Calculations on Ga on W's site in 2H-WSe2 in P63/mmc with HSE06 yield a distance from the Ga atom to its nearest neighbour, Se (charge 0) of 2.54 Å, a displacement of the Ga atom from the lattice site (charge 0) of 0.08 Å, a distance from the Ga atom to its nearest neighbour, Se (charge -2) of 2.51 Å and a displacement of the Ga atom from the lattice site (charge -2) of 0.08 Å.